At the PBEsol level, a lone Mo adatom at a step of Ir(100) whose edge runs along a close-packed row shows an energy at the step's foot relative to the terrace of -0.319 eV.

According to RPBE, a single Cu adatom at an Ni-substituted B-type step of Cu(111), with every second edge atom replaced by Ni (remark: the added element's arrangement is assumed) has an energy at the step's foot relative to the terrace of -0.598 eV.

At the PBEsol level, an isolated Ru adatom at the B-type step of Ru(0001), triangular microfacet, with every third step-edge site occupied by Ge (remark: the adatom is metastable, as it's lower once it enters or rearranges the surface; functionals disagree on its spin; the added element's arrangement is assumed) shows an energy at the step's foot relative to the terrace of -0.536 eV.